Sc3Al2N5 (Immm), (010) surface, 6.6 Å film
functional: GGA-PBE
surface energy σ: 1.04 J/m2